Computed values

PET-MAD corrected by r2SCAN, by classical dynamics run on HfGeO4 in I41/amd, temperature: 1200 finished: mean linear thermal expansion from 300 K to 1200 K in dynamics under a potential corrected by DFT = 5.2 10⁻⁶/K
PET-OMat corrected by r2SCAN, by classical dynamics run on SnVO4 in I41md, No. 109, temperature: 1200 finished: mean linear thermal expansion from 300 K to 1200 K in dynamics under a potential corrected by DFT = 9.4 10⁻⁶/K
PET-MAD corrected by r2SCAN, by classical dynamics run on rutile SnO2 in P42/mnm, No. 136, temperature: 1200 finished: mean linear thermal expansion from 300 K to 1200 K in dynamics under a potential corrected by DFT = 6.5 10⁻⁶/K
PET-OMat corrected by r2SCAN, by classical dynamics run on Cu5O2(AsO4)2 in P-1, No. 2 finished: mean linear thermal expansion from 300 K to 1200 K in dynamics under a potential corrected by DFT = 13.3 10⁻⁶/K